According to HSE06, a (11-20)-oriented TiSiC2 surface [P3m1, trigonal] (8.1 Å thick) has a calculated lowest direct bandgap of 1.877 eV.